La3PtCu2In3 in P-62m | r²SCAN | density of states at the Fermi energy: 0.65 per eV per atom
Zr2NbC2 in C2/m | r²SCAN | density of states at the Fermi energy: 0.47 per eV per atom
Mg3GaSn2 in Cmmm | r²SCAN | density of states at the Fermi energy: 0.33 per eV per atom
Hg2NbBr5 in I4mm | r2SCAN+rVV10 | density of states at the Fermi energy: 0.22 per eV per atom
Sr2Pt2Ga3Sn in Cm | r²SCAN | density of states at the Fermi energy: 0.41 per eV per atom
Zr6FeCo5 in Cmmm | r²SCAN | density of states at the Fermi energy: 0.53 per eV per atom
LaGa2Al3 in C2/m | r²SCAN | density of states at the Fermi energy: 0.37 per eV per atom
Ta3V8Au in P3m1 | r²SCAN | density of states at the Fermi energy: 0.90 per eV per atom